Calculated properties

## cubic LuHfRhIr in F-43m
LDA results
magnetic moment per atom: 0.00 Bohr magnetons per atom

## Y6IrO12 in R-3, (0001) surface
r²SCAN results
surface energy per unit area: 0.91 J/m²

## hexagonal AcBeSi in P63/mmc, (10-11) facet
r²SCAN results
vacuum work function: 2.85 eV

## HgZnSnS4 in I-4
r²SCAN+rVV10 results
atomic volume: 23.9 Å³/atom

## MgNb6O16 in P1, no spin
r²SCAN results
density ρ: 5.05 g/cm^3
crystal binding energy relative to isolated atoms: 6.57 eV atom⁻¹

## tetragonal BaAu2Ge2 in I4/mmm, (1 0 1) facet
r²SCAN results
vacuum work function: 2.85 eV

## rhombohedral Hg3O2 in R32
HSE06 with spin-orbit coupling results
coefficient of the k-linear term in the conduction-band-edge spin splitting calculated with HSE06: 0.24 eV Å
HSE06 overall share of conduction-band-edge spins along a single axis: 37 %
HSE06+SOC band gap indirectness (E_dir − Eg): 0.16 eV
overall uniaxial spin fraction at the valence band maximum in HSE06: 66 %
valley splitting Δv of the valence band edge at the HSE06 level: 0.000 meV
Rashba character of the spin texture around the conduction band minimum in HSE06: 2 %

## CaO2 in C2/c
r²SCAN+rVV10 results
compression modulus: 107 GPa

## rhombohedral Pb3Ge10Te10S3 in R3, temperature: 300
Boltzmann equation in r²SCAN+rVV10 results
r2SCAN BTE lattice thermal conductivity at 300 K, averaged over x, y and z: 0.85 W/m·K
lattice thermal conductivity along the least conductive direction at 300 K (BTE, r2SCAN): 0.59 W/m·K
κL,max/κL,min at 300 K (r2SCAN, BTE): 1.67
mean relative phonon linewidth at 300 K (BTE, r2SCAN): 3.00 %
fraction of the phonon thermal conductivity carried by interband tunneling at 300 K (r2SCAN BTE): 24.09 %

## CdI2-type PtO2
rev-vdW-DF2 results
formation energy from the elements: -0.56 eV atom⁻¹
experiment: PtO2 (phase not stated): formation enthalpy = -134 kJ/mol (298 K)

## Ga4SnGeTe2 in I-42m
r²SCAN+rVV10 results
shear modulus μ: 31 GPa
Young's modulus E: 77 GPa

## cubic Mg7Sn2Sb2 in Fd-3m
r²SCAN+rVV10 results
compression modulus: 45 GPa